Relaxed structures from a DFT study of an ordered monolayer of the amine C12H27N (R-NH2 → RNH2*, R = dodecyl) on bare Rh(111)

They can include metastable forms, forms that only their symmetry keeps from distorting, and reference structures, such as a clean host or a free molecule. Many lattices were held, and may come from another functional. Learned potentials proposed many of the starting structures, and made any amorphous part.

A slab (12 C, 27 H, 1 N and 12 Rh atoms), relaxed in rev-vdW-DF2 with the first 6 atoms held:
52
Lattice="0 4.6394 0 -4.0178 -2.3197 0 0 0 42" pbc="T T F"
Rh -1.339 -0.773 1
Rh -2.679 1.546 1
Rh 0 1.546 1
Rh -2.679 -1.547 3.187
Rh -1.339 0.773 3.187
Rh 0 3.093 3.187
Rh -2.676 -0.009 5.36
Rh -4.009 2.322 5.36
Rh -1.326 2.312 5.373
Rh -2.675 1.537 7.515
Rh -1.33 3.867 7.515
Rh -0.012 1.553 7.622
H -3.65 -1.949 9.831
N -3.766 -0.926 9.763
H -2.828 -0.506 9.849
H -1.657 1.455 10.616
H -0.77 2.986 10.657
C -0.659 1.896 10.804
C -0.143 1.555 12.201
H -3.144 -0.339 12.318
H -0.017 0.456 12.272
H -2.037 1.601 13.262
H -1.147 3.129 13.309
C -1.02 2.03 13.359
H -0.287 0.542 14.746
C -0.426 1.642 14.714
H -3.426 -0.247 14.799
H -2.273 1.643 15.85
C -1.256 2.076 15.921
H -1.393 3.176 15.901
C -0.619 1.667 17.249
H -3.617 -0.222 17.312
H -0.478 0.567 17.264
H -2.439 1.654 18.424
C -1.421 2.089 18.479
H -1.564 3.189 18.466
H -3.759 -0.213 19.844
H -0.624 0.577 19.806
C -0.762 1.677 19.795
H -2.567 1.666 20.992
C -1.548 2.099 21.035
H -1.69 3.199 21.024
C -0.875 1.687 22.343
H -3.873 -0.201 22.382
H -0.733 0.587 22.353
H -2.666 1.673 23.555
C -1.649 2.109 23.592
H -1.793 3.206 23.576
H -0.832 0.604 24.947
C -0.958 1.699 24.892
H -3.971 -0.17 24.966
H -1.533 2.015 25.776

A slab (12 C, 27 H, 1 N and 12 Rh atoms), relaxed in rev-vdW-DF2 with the first 6 atoms held:
52
Lattice="0 4.6394 0 -4.0178 -2.3197 0 0 0 42" pbc="T T F"
Rh -1.339 -0.773 1
Rh -2.679 1.546 1
Rh 0 1.546 1
Rh -2.679 -1.547 3.187
Rh -1.339 0.773 3.187
Rh 0 3.093 3.187
Rh -2.665 -0.009 5.366
Rh -4.017 2.314 5.358
Rh -1.333 2.327 5.362
Rh -4.015 -0.777 7.509
Rh -2.671 1.537 7.509
Rh -1.347 -0.774 7.634
H -0.259 3.303 9.845
N -1.174 3.777 9.814
H -2.443 2.151 9.932
H -1.059 0.102 10.141
H -3.106 -0.988 10.59
C -2.194 3.028 10.567
H -0.859 1.962 11.888
C -1.79 2.56 11.963
H -2.57 1.851 12.307
H -0.781 -0.323 12.769
C -1.614 3.637 13.035
H -2.525 -0.372 13.073
H -0.445 2.402 14.375
C -1.367 3.016 14.411
H -2.187 2.302 14.624
H -0.405 0.044 15.423
C -1.268 -0.634 15.572
H -2.166 0.016 15.582
H -0.24 2.65 16.913
C -1.144 3.292 16.919
H -2 2.597 17.034
C -1.094 -0.419 18.133
H -1.984 0.242 18.128
H -0.217 0.255 18.055
H -1.912 2.773 19.512
H -0.147 2.797 19.462
C -1.04 3.454 19.455
C -1.02 -0.29 20.694
H -1.909 0.373 20.683
H -0.142 0.384 20.65
H -1.87 2.883 22.038
H -0.104 2.896 22.012
C -0.993 3.559 22.002
H -1.87 0.46 23.239
H -0.106 0.475 23.216
C -0.982 -0.201 23.252
H -1.837 2.97 24.623
H -0.059 2.994 24.605
C -0.958 3.633 24.55
H -0.958 -0.353 25.436

A slab (12 C, 27 H, 1 N and 12 Rh atoms), relaxed in rev-vdW-DF2 with the first 6 atoms held:
52
Lattice="0 4.6394 0 -4.0178 -2.3197 0 0 0 42" pbc="T T F"
Rh -1.339 -0.773 1
Rh -2.679 1.546 1
Rh 0 1.546 1
Rh -2.679 -1.547 3.187
Rh -1.339 0.773 3.187
Rh 0 3.093 3.187
Rh -2.666 -0.002 5.365
Rh -4.016 2.319 5.359
Rh -1.332 2.331 5.365
Rh -4.017 -0.766 7.513
Rh -2.668 1.541 7.513
Rh -1.352 3.857 7.626
H -0.135 3.603 9.824
N -1.082 4.009 9.762
H -0.981 0.392 9.854
H -2.102 2.38 10.584
H -2.967 -0.717 10.666
C -1.971 3.458 10.797
C -1.412 3.694 12.199
H -1.265 0.143 12.347
H -0.401 3.243 12.254
H -2.422 2.055 13.203
H -3.276 -1.038 13.31
C -2.267 3.143 13.34
H -0.617 2.944 14.72
C -1.626 3.402 14.704
H -1.46 -0.148 14.825
H -2.596 1.794 15.786
H -3.437 -1.294 15.893
C -2.43 2.884 15.896
H -0.736 2.703 17.228
C -1.743 3.166 17.232
H -1.57 -0.383 17.329
H -2.686 1.577 18.363
H -3.528 -1.511 18.457
C -2.519 2.67 18.451
H -0.807 2.512 19.764
C -1.814 2.974 19.772
H -1.642 -0.573 19.851
H -2.747 1.401 20.932
H -3.59 -1.687 21.01
C -2.581 2.495 21.004
H -0.858 2.367 22.309
C -1.871 2.816 22.319
H -1.712 -0.729 22.391
H -2.779 1.237 23.483
H -3.642 -1.865 23.558
C -2.628 2.331 23.556
H -0.91 2.215 24.9
C -1.916 2.668 24.866
H -1.789 -0.881 24.98
H -2.477 2.303 25.739

A slab (24 C, 54 H, 2 N and 28 Rh atoms), relaxed in rev-vdW-DF2 with the first 14 atoms held:
108
Lattice="-6.6964 -6.9591 0 4.0178 -2.3197 0 0 0 42" pbc="T T F"
Rh -2.678 -7.732 1
Rh -4.018 -5.413 1
Rh -1.339 -5.413 1
Rh -2.679 -3.093 1
Rh 0 -3.093 1
Rh 2.679 -3.093 1
Rh 1.339 -0.773 1
Rh -5.357 -6.186 3.187
Rh -2.678 -6.186 3.187
Rh 0 -6.186 3.187
Rh -1.339 -3.866 3.187
Rh 1.339 -3.866 3.187
Rh 0 -1.546 3.187
Rh 2.679 -1.546 3.187
Rh -1.338 -2.32 5.34
Rh -6.691 -6.959 5.365
Rh -4.023 -6.961 5.363
Rh -1.339 -6.948 5.365
Rh -2.68 -4.641 5.364
Rh -0.007 -4.645 5.369
Rh 1.34 -2.311 5.365
Rh -2.669 -7.721 7.51
Rh -4.021 -5.411 7.516
Rh -2.671 -3.074 7.518
Rh -0.004 -3.085 7.524
Rh 2.675 -3.112 7.513
Rh -1.332 -5.399 7.639
Rh 1.35 -0.784 7.623
N -5.38 -7.708 9.775
N -1.526 -5.376 9.807
H -5.446 -6.695 9.936
H -2.018 -6.268 9.93
H 0.557 -5.282 10.039
H -2.21 -4.624 9.952
H 0.41 -1.18 9.999
H -3.347 -7.876 10.158
H 2.438 -2.426 10.269
C -4.285 -8.315 10.55
C -0.34 -5.244 10.691
H -0.522 -3.113 10.751
H -0.307 -6.105 11.386
C -0.322 -3.934 11.472
H 0.711 -3.778 11.835
H -5.227 -6.123 11.986
C -4.413 -8.136 12.061
H -3.493 -6.184 12.341
H -2.334 -3.9 12.313
H 1.37 -1.694 12.405
H -3.565 -8.658 12.547
C -4.458 -6.688 12.549
C -1.285 -3.85 12.661
H -1.172 -1.696 12.812
H -1.139 -4.732 13.315
C -1.074 -2.575 13.48
H -0.03 -2.56 13.846
H -1.714 -6.982 13.943
C -4.792 -6.604 14.037
H -5.725 -7.172 14.222
H 0.956 -4.701 14.33
H -4.03 -4.613 14.424
H -4.006 -7.118 14.625
C -4.97 -5.182 14.558
C -2.011 -2.406 14.677
H 2.226 -2.576 14.824
H -1.928 -3.291 15.338
C 2.307 -3.461 15.485
H -0.657 -1.168 15.824
H -2.349 -5.534 15.941
C -1.375 -7.461 16.026
H -2.309 -8.044 16.152
H -0.653 -5.464 16.436
H 0.34 -3.242 16.366
C -1.587 -6.047 16.56
H -4.631 -5.656 16.643
C 1.397 -3.27 16.699
H 1.614 -1.119 16.842
H 1.482 -4.152 17.363
C 1.707 -2.004 17.501
H 2.766 -2.03 17.827
H -2.988 -4.083 17.938
C -2.016 -6.01 18.026
H -2.952 -6.588 18.151
H -1.285 -4.013 18.402
H -0.251 -1.794 18.396
H -1.256 -6.525 18.644
C -2.218 -4.59 18.551
C 0.807 -1.826 18.723
H -5.687 -6.636 18.905
H 0.895 -2.718 19.373
C -5.576 -7.534 19.544
H -4.513 -7.557 19.856
H 0.428 -4.92 19.923
C -2.62 -4.525 20.024
H -3.558 -5.092 20.179
H -1.871 -2.526 20.326
C -2.8 -3.092 20.523
H 3.193 -2.716 20.47
H -1.852 -5.033 20.639
C 0.236 -0.426 20.783
H -2.221 -7.544 20.999
H 0.341 -1.329 21.415
C -2.115 -8.459 21.606
H -5.095 -6.172 21.978
C 0.87 -5.321 22.008
H -0.064 -5.862 22.234
H 0.737 -4.276 22.331
H -2.78 -8.361 22.478
H -2.351 -3.444 22.628

A slab (24 C, 54 H, 2 N and 28 Rh atoms), relaxed in rev-vdW-DF2 with the first 14 atoms held:
108
Lattice="-6.6964 -6.9591 0 4.0178 -2.3197 0 0 0 42" pbc="T T F"
Rh -2.678 -7.732 1
Rh -4.018 -5.413 1
Rh -1.339 -5.413 1
Rh -2.679 -3.093 1
Rh 0 -3.093 1
Rh 2.679 -3.093 1
Rh 1.339 -0.773 1
Rh -5.357 -6.186 3.187
Rh -2.678 -6.186 3.187
Rh 0 -6.186 3.187
Rh -1.339 -3.866 3.187
Rh 1.339 -3.866 3.187
Rh 0 -1.546 3.187
Rh 2.679 -1.546 3.187
Rh 1.341 -2.317 5.339
Rh -2.672 -9.267 5.363
Rh -4.011 -6.958 5.372
Rh -1.342 -6.96 5.362
Rh -2.677 -4.628 5.369
Rh 0.008 -4.644 5.371
Rh -1.34 -2.322 5.359
Rh -4.015 -5.411 7.519
Rh -1.342 -5.406 7.514
Rh 0.01 -3.077 7.517
Rh 2.672 -3.087 7.504
Rh 1.331 -0.788 7.524
Rh -2.693 -7.742 7.625
Rh -2.681 -3.097 7.642
N -2.539 -7.626 9.769
H -1.53 -7.42 9.82
H 1.694 -4.133 9.772
N -2.511 -2.828 9.79
H -3.049 -6.762 9.989
H -1.634 -3.296 10.041
H -0.531 -5.471 10.107
H 0.007 -0.404 10.126
C -2.887 -8.746 10.673
C 0.396 -5.465 10.714
H 2.718 -1.755 10.845
H -3.473 -4.173 11.096
H 0.139 -3.447 11.39
H -5.028 -6.387 11.71
C 0.26 -4.452 11.849
C -6.105 -6.373 11.975
H -2.383 -6.558 12.264
H -1.645 -1.921 12.316
H -0.682 -4.657 12.391
H 0.411 -0.346 12.544
C 1.416 -4.397 12.85
C -2.373 -7.486 12.872
H -3.389 -7.579 13.302
H 1.162 -2.312 13.333
H -2.513 -3.052 13.368
H -4.361 -4.864 13.548
C 1.217 -3.278 13.874
C -1.347 -7.326 13.994
H -1.749 -5.23 14.369
H 0.231 -3.405 14.363
H 3.291 -3.063 14.473
H -5.305 -5.949 14.574
C -1.647 -6.171 14.948
C 2.298 -3.185 14.949
H -4.705 -8.043 15.355
H -2.631 -6.336 15.428
H 0.406 -5.824 15.543
H -1.672 -1.82 15.51
C 2.055 -2.033 15.925
C -0.579 -5.985 16.026
H -0.965 -3.891 16.408
H 1.064 -2.162 16.403
H -2.58 -8.717 16.529
H -0.478 -6.925 16.604
C -0.871 -4.833 16.985
C 3.126 -1.896 17.005
H -3.917 -6.757 17.406
H -1.858 -4.993 17.461
H 1.181 -4.498 17.593
H 3.196 -2.845 17.575
C -3.834 -7.704 17.976
C 0.193 -4.657 18.068
H -0.172 -2.56 18.447
H -4.819 -7.851 18.46
H -1.772 -7.409 18.563
H 0.284 -5.599 18.645
C -2.756 -7.555 19.048
C -0.101 -3.502 19.026
H -3.092 -5.457 19.467
H -1.099 -3.649 19.483
H -2.673 -8.505 19.613
H 1.944 -3.206 19.672
C -3.014 -6.411 20.028
C 0.944 -3.338 20.129
H -3.997 -6.556 20.515
H 0.594 -1.235 20.469
H -0.952 -6.122 20.608
H 1.002 -4.272 20.721
C -1.93 -6.279 21.099
C 0.656 -2.165 21.067
H -0.342 -2.298 21.521
H -1.844 -7.237 21.646
H -2.29 -4.178 21.571
H 2.707 -1.833 21.74
C -2.198 -5.148 22.09
C 1.704 -1.997 22.167
H -3.138 -5.316 22.641
H -1.387 -5.055 22.83
H 1.759 -2.896 22.803
H 1.471 -1.141 22.82

A slab (24 C, 54 H, 2 N and 28 Rh atoms), relaxed in rev-vdW-DF2 with the first 14 atoms held:
108
Lattice="-6.6964 -6.9591 0 4.0178 -2.3197 0 0 0 42" pbc="T T F"
Rh -2.678 -7.732 1
Rh -4.018 -5.413 1
Rh -1.339 -5.413 1
Rh -2.679 -3.093 1
Rh 0 -3.093 1
Rh 2.679 -3.093 1
Rh 1.339 -0.773 1
Rh -5.357 -6.186 3.187
Rh -2.678 -6.186 3.187
Rh 0 -6.186 3.187
Rh -1.339 -3.866 3.187
Rh 1.339 -3.866 3.187
Rh 0 -1.546 3.187
Rh 2.679 -1.546 3.187
Rh -4.018 -6.958 5.341
Rh -1.336 -6.948 5.365
Rh -2.675 -4.639 5.367
Rh -0.007 -4.642 5.368
Rh -1.337 -2.309 5.366
Rh 1.342 -2.323 5.365
Rh 4.011 -2.324 5.361
Rh -5.346 -7.711 7.513
Rh -2.68 -7.727 7.519
Rh -4.024 -5.433 7.514
Rh -2.671 -3.081 7.516
Rh -0.005 -3.093 7.519
Rh -1.337 -5.427 7.636
Rh 2.69 -3.088 7.631
N -1.381 -5.376 9.805
N 2.537 -2.87 9.767
H 2.283 -1.873 9.822
H -1.393 -4.355 9.928
H -3.421 -3.671 9.904
H 1.7 -3.426 9.982
H -2.302 -5.754 10.051
H -6.204 -7.204 10.358
H -0.084 -1.922 10.463
C -0.279 -5.985 10.582
C -0.364 -0.874 10.672
H -0.543 -7.039 10.783
H 0.206 -4.147 11.56
C 0.064 -5.21 11.849
H -4.371 -8.027 11.941
C 3.312 -3.001 12.15
H -2.967 -3.23 12.218
H 2.411 -3.598 12.39
H -2.685 -7.929 12.464
C -3.618 -8.512 12.593
H -1.973 -5.146 12.608
H 0.111 -1.111 12.758
C -0.943 -5.269 12.998
H -0.911 -6.268 13.473
H -0.659 -3.2 13.504
H -5.056 -6.51 13.946
C -4.086 -8.447 14.048
C -0.65 -4.175 14.027
H 1.678 -2.078 14.151
H 0.384 -4.299 14.405
H -3.39 -6.453 14.533
C -4.327 -7.039 14.591
H 3.354 -1.997 14.692
H -2.652 -4.049 14.842
C -1.609 -4.096 15.212
H -1.396 -1.962 15.468
H -1.542 -5.02 15.819
H -1.79 -7.444 16.007
C -4.834 -7.057 16.035
C -1.328 -2.877 16.091
H 0.924 -0.685 16.085
H -0.281 -2.917 16.449
C -5.072 -5.67 16.63
H -4.136 -5.083 16.575
H -4.106 -7.603 16.667
H 0.703 -5.032 16.93
C -2.267 -2.739 17.288
H 1.939 -2.912 17.495
H -2.188 -3.641 17.925
H -2.482 -8.608 18.139
C -1.542 -8.025 18.079
H -2.52 -6.094 18.07
C 2.029 -3.815 18.131
H -0.938 -1.517 18.481
H -0.83 -6.047 18.583
C -1.764 -6.634 18.675
H -4.825 -6.254 18.699
H 0.047 -3.661 18.981
C 1.096 -3.685 19.334
H 1.252 -1.539 19.576
H 1.182 -4.594 19.962
C -2.204 -6.646 20.139
H -3.163 -4.711 20.128
H -3.146 -7.218 20.241
C 1.369 -2.452 20.193
H 2.426 -2.463 20.523
H -1.457 -4.671 20.581
H -1.452 -7.19 20.743
C -2.392 -5.243 20.717
H -0.594 -2.34 21.093
C 0.463 -2.352 21.42
H -6.061 -7.152 21.685
H 0.58 -3.265 22.034
C -2.778 -5.239 22.195
C 0.752 -1.118 22.274
H -3.717 -5.791 22.365
H -2.919 -4.215 22.576
H 1.786 -1.138 22.657
H -1.997 -5.719 22.808
H 0.076 -1.053 23.14

A slab (12 C, 27 H, 1 N and 16 Rh atoms), relaxed in rev-vdW-DF2 with the first 8 atoms held:
56
Lattice="2.6785 4.6394 0 -5.3571 0 0 0 0 42" pbc="T T F"
Rh -2.679 1.546 1
Rh 0 1.546 1
Rh -1.339 3.866 1
Rh 1.339 3.866 1
Rh -4.018 0.773 3.187
Rh -1.339 0.773 3.187
Rh -2.679 3.093 3.187
Rh 0 3.093 3.187
Rh -0.004 0.002 5.373
Rh -1.343 2.326 5.375
Rh 1.338 2.321 5.351
Rh -0.011 4.637 5.375
Rh -2.682 1.55 7.52
Rh 0 1.555 7.522
Rh 1.333 3.863 7.518
Rh -1.33 3.869 7.646
N -1.634 3.938 9.777
H -2.484 4.523 9.763
H -1.925 2.982 10.019
H -2.784 0.649 10.249
H 0.914 3.033 10.37
C -0.652 4.465 10.75
C 0.321 3.399 11.233
H -3.869 0.25 11.619
H -0.25 2.525 11.61
H -0.876 0.158 11.97
H -2.525 2.504 12.184
C 1.213 3.94 12.352
C -3.2 2.906 12.964
H 0.573 4.355 13.156
H -3.791 2.039 13.321
H -1.803 4.345 13.783
H -0.717 2.076 13.943
C -2.373 3.459 14.125
C -1.405 2.441 14.729
H -3.056 3.83 14.915
H -1.974 1.552 15.068
H -0.031 3.892 15.56
H -4.277 1.633 15.717
C -0.592 2.998 15.898
C 0.382 1.986 16.5
H -1.281 3.358 16.686
H -0.18 1.089 16.828
H 1.738 3.44 17.355
H -2.489 1.197 17.517
C 1.177 2.541 17.681
C -3.207 1.533 18.291
H 0.477 2.892 18.462
H -3.764 0.626 18.598
H -1.882 2.986 19.187
H -0.735 0.722 19.348
C -2.438 2.079 19.494
C -1.47 1.061 20.096
H -3.157 2.413 20.265
H -2.008 0.169 20.456
H -0.913 1.482 20.949

A slab (12 C, 27 H, 1 N and 16 Rh atoms), relaxed in rev-vdW-DF2 with the first 8 atoms held:
56
Lattice="-2.6785 -4.6394 0 4.0178 -2.3197 0 0 0 42" pbc="T T F"
Rh 1.339 -5.413 1
Rh 0 -3.093 1
Rh 2.679 -3.093 1
Rh 1.339 -0.773 1
Rh -1.339 -3.866 3.187
Rh 1.339 -3.866 3.187
Rh 0 -1.547 3.187
Rh 2.679 -1.547 3.187
Rh -1.339 -2.323 5.343
Rh -0.007 -4.647 5.37
Rh 1.339 -2.316 5.367
Rh 0.004 -0.005 5.367
Rh 1.354 -5.405 7.515
Rh -0.002 -3.097 7.518
Rh 2.676 -3.112 7.51
Rh -1.32 -5.421 7.628
H 0.179 -1.336 9.761
N 1.061 -0.8 9.771
H -1.849 -4.462 9.986
H 1.104 -4.879 10.255
H 2.394 -2.298 10.358
C 1.996 -1.354 10.772
C 0.433 -5.021 11.13
H -0.006 -4.021 11.324
H 1.432 -1.609 11.693
H -0.991 -2.05 12.016
H -2.374 -4.163 12.192
C 1.2 -5.484 12.371
C 2.291 -4.518 12.832
H 1.843 -3.523 13.017
H 0.483 -5.632 13.203
H 0.794 -1.508 13.842
H -0.536 -3.658 13.902
C -1.012 -2.677 14.097
C 0.035 -1.699 14.627
H 3.577 -3.039 14.827
H 2.252 -5.184 14.888
H -0.123 -5.686 15.634
H 1.202 -3.178 15.696
C 0.736 -2.192 15.893
C 1.796 -1.225 16.421
H -1.348 -4.878 16.616
H -0.021 -2.373 16.682
H 1.64 -5.227 17.445
H 2.953 -2.705 17.498
C 2.489 -1.719 17.691
C 0.867 -5.392 18.223
H 0.405 -4.402 18.4
H 1.728 -1.895 18.477
H -2.01 -4.538 19.332
H -0.64 -2.393 19.277
C 1.542 -5.871 19.51
C -1.426 -2.57 20.031
H 0.77 -6.035 20.285
H 2.138 -3.912 20.266
H -0.936 -2.941 20.945

A slab (12 C, 27 H, 1 N and 16 Rh atoms), relaxed in rev-vdW-DF2 with the first 8 atoms held:
56
Lattice="2.6785 4.6394 0 -5.3571 0 0 0 0 42" pbc="T T F"
Rh -2.679 1.546 1
Rh 0 1.546 1
Rh -1.339 3.866 1
Rh 1.339 3.866 1
Rh -4.018 0.773 3.187
Rh -1.339 0.773 3.187
Rh -2.679 3.093 3.187
Rh 0 3.093 3.187
Rh -2.679 0.015 5.375
Rh 0.001 0.004 5.352
Rh -1.342 2.324 5.374
Rh 1.338 2.325 5.37
Rh 0.001 1.545 7.522
Rh -1.34 3.876 7.521
Rh 1.34 3.876 7.515
Rh -2.672 1.541 7.649
N -2.772 1.84 9.778
H -2.698 2.869 9.767
H -3.745 1.606 10.016
H -0.838 1.19 10.248
H 0.391 3.823 10.374
C -1.823 1.255 10.75
C 0.416 4.521 11.236
H -1.723 1.936 11.618
H -0.625 4.582 11.617
H -2.989 3.93 11.967
H 0.888 1.9 12.189
C 1.332 4.018 12.353
C 0.905 2.686 12.968
H -1.3 0.142 13.155
H -0.14 2.771 13.328
H -2.507 2.187 13.778
H -3.942 0.121 13.948
C -3.558 2.244 14.126
C -3.96 0.901 14.733
H -3.57 3.021 14.914
H 0.344 0.957 15.077
H -2.017 0.422 15.554
H -0.756 2.985 15.723
C -3.07 0.472 15.898
C -0.786 3.767 16.507
H -3.091 1.252 16.684
H -1.841 3.811 16.844
H 1.156 3.301 17.337
H -0.245 1.216 17.517
C 0.102 3.347 17.677
C -0.291 2.005 18.292
H 0.075 4.13 18.459
H -1.35 2.049 18.615
H -3.721 1.554 19.158
H -2.464 4.092 19.345
C 0.579 1.6 19.482
C -5.189 0.261 20.093
H 0.534 2.392 20.252
H -0.866 0.3 20.471
H -1.858 4.618 20.934
